Simulation summary

At the BEEF-vdW level, a manganese-for-titanium substitution in W5Ta2Ti (space group I4/mmm, No. 139) (1 of 4 replaced) shows an electronic density of states near the Fermi level (within about 0.4 eV) of 0.729 states/eV per atom.
At the BEEF-vdW level, a neutral vacancy on the nickel sublattice (site 1 of 5) in Sn8Ni7 (space group P2/m, No. 10) (supercell size: 30 atoms) shows an electronic density of states near the Fermi level (within about 0.4 eV) of 0.439 states/eV per atom.
According to PBEsol+D3(BJ), a germanium-for-gallium substitution (10-fold site) in Ga6Zn2Ba (space group P4/mmm, No. 123) (1 of 24 replaced) has an electronic density of states near the Fermi level (within about 0.4 eV) of 0.340 states/eV per atom.
According to BEEF-vdW, an yttrium-for-lanthanum substitution (next to 4 Ag and 8 Si) in AgLa2Si3 (space group Fmmm, No. 69) (1 of 8 replaced) has an electronic density of states near the Fermi level (within about 0.4 eV) of 0.421 states/eV per atom.
According to hybrid DFT (HSE06), Zn6AgPt5 (space group Cmmm, No. 65) has an electronic density of states near the Fermi level (within about 0.4 eV) of 0.180 states/eV per atom.
At the hybrid DFT (HSE06) level, a ruthenium-for-zirconium substitution in B1 zirconium mononitride (6.25% Ru substitution) shows an electronic density of states near the Fermi level (within about 0.4 eV) of 0.274 states/eV per atom.
According to hybrid DFT (HSE06), Mn10Ge3Si3 (space group P-62m) has an electronic density of states near the Fermi level (within about 0.4 eV) of 0.332 states/eV per atom, a near-EF spin polarization of -38.47 % and a maximum site-projected spin moment of 3.723 μB.
According to r2SCAN+SOC, a germanium-for-carbon substitution (next to 4 Ta and 2 W) in TiW3Ta2C6 (space group P4mm, No. 99) (1 of 24 replaced) has an electronic density of states near the Fermi level (within about 0.4 eV) of 0.362 states/eV per atom.
At the GAM level, a cadmium-for-copper substitution in L12 Cu3Au (space group Pm-3m, No. 221) (1 of 24 replaced) (remark: doubtful) shows an electronic density of states near the Fermi level (within about 0.4 eV) of 0.304 states/eV per atom.
According to HISS, N substituting for O (next to 1 Ti and 2 W) in HfWTi2O8 (space group P-4m2) (3.12% N) has an electronic density of states near the Fermi level (within about 0.4 eV) of 0.105 states/eV per atom.
According to vdW-DF2, W2TaHfSi2 (space group Fmm2, No. 42) has an electronic density of states near the Fermi level (within about 0.4 eV) of 0.672 states/eV per atom.
At the DFT (r2SCAN) level, Pd4GeSe8 (space group R-3m) shows an electronic density of states near the Fermi level (within about 0.4 eV) of 0.442 states/eV per atom.